DFT results

HSE06 on r2SCAN geometries gives an O atom (bonded to 1 In and 2 Ga at 1.83 to 2.07 Å) in amorphous InGaZnO₄ quenched at 270 K/ps (defect-free, melt-quenched sample 5) (remark: such values missed their lab check; a learned potential made the glass) a quadrupole coupling C_Q of ¹⁷O of 4.73 MHz.